Simulation summary

[rev-vdW-DF2] the reaction Ir(acac)(CO)2* + O* → Ir(acac)(CO)* + CO2* on Ir(111), acac: acetylacetonate (remark: the saddle is only one stage's, and another may be higher; DFT didn't follow the whole path): Ir-C bond length in the transition state (breaking bond) = 2.10 Å, transition-state C–O distance for the bond being formed = 1.78 Å, magnitude of the imaginary vibrational wavenumber at the saddle point, slab kept rigid = 337 cm⁻¹, net adsorbate charge at the transition state from Bader analysis = -0.67 e, zero-point energy correction to the forward activation energy = -0.05 eV